[DFT (PBEsol)] Be3ZnS2Se2(11-20) slab [R3m, No. 160], d_slab = 9.0 Å: specific surface energy = 0.42 J/m2